DFT results

MoTe₂O₇ [P2₁/c]
functional: DFT-r2SCAN
mean Bader basin volume (Mo): 9.5 Å³
mean Bader basin volume (Te): 17.5 Å³
mean Bader basin volume (O): 14.8 Å³

YTaPd2Sn2 [Pmn21]
functional: DFT-r2SCAN
mean Bader basin volume (Y): 15.7 Å³
mean Bader basin volume (Ta): 17.2 Å³
mean Bader basin volume (Pd): 23.1 Å³
mean Bader basin volume (Sn): 25.7 Å³